Simulation summary

Formula & Symmetry & Case & Functional & Remark & Electron affinity [eV] \\
\hline
monoclinic Sm$_{2}$(CN$_{2}$)$_{3}$ & C2/m, No. 12 & (110) surface, terminated by CN$_{2}$ over Sm, from the bulk band edges & r2SCAN & 4f levels left out & 3.05 \\
monoclinic Ca$_{7}$NbSi$_{2}$N$_{9}$ & P2$_{1}$/m, No. 11 & (111) surface, terminated by N over 5 Ca, from the bulk band edges & r2SCAN & - & 0.77 \\
orthorhombic Pr$_{3}$OsO$_{7}$ & Cmcm, No. 63 & (101) surface, terminated by O over O and O, from the bulk band edges & r2SCAN & 4f levels left out & 3.92 \\
orthorhombic Cu$_{2}$CdSnSe$_{2}$S$_{2}$ & Fmm2, No. 42 & (100) surface, terminated by Cu$_{2}$Se$_{2}$ over CdSnS$_{2}$, from the bulk band edges & HSE06 & - & 5.31 \\